amorphous HfO2 with 6.7 OH/nm², reaction [C4H9S]* + ZrCp(NMe2)3 → NMe2* + [C4H9S]Zr(C5H5)(NMe2)2 (ZrCp(NMe2)3 = (cyclopentadienyl)tris(dimethylamido)zirconium) at a full inhibitor layer of butanethiol (bound by BuSH + OH* → C4H9S* + H2O; 3.3 per nm²), less one molecule per cell,, surface cell area 1.19 nm² by optB88-vdW//r2SCAN+rVV10 (remark: not checked against measurements; in the adsorbed product the ligand only bridges to the surface; one patch of a glass that a learned potential made) => reaction energy from the separated reactants to the adsorbed products -0.62 eV